{"compound": "GeSnO4", "space_group": "P21/c", "system": "(001)-plane biaxial strain: +1.6%", "method": "PET-MAD-S 1.6 (machine-learned potential)", "mean atomic volume [Å³/atom]": 10.9}
{"compound": "Zn3HgTe4", "space_group": "Amm2", "system": "Imm2 order", "method": "PBEsol", "mass density [g/cm³]": 6.379, "mean NN distance [Å]": 2.652, "unit-cell edge length a [Å]": 4.366, "unit-cell edge length b [Å]": 8.740, "length of lattice vector c [Å]": 12.38}
{"compound": "ScSbSe2Te", "system": "atomically thin sheet, ε_biax = +2% in plane", "method": "WC", "remark": "without LO-TO splitting", "maximum zone-center phonon frequency (no LO-TO splitting) [cm⁻¹]": 244}
{"compound": "Pb2ZrTiO6", "space_group": "Pmm2", "method": "PBEsol", "mean atomic volume [Å³/atom]": 13.6}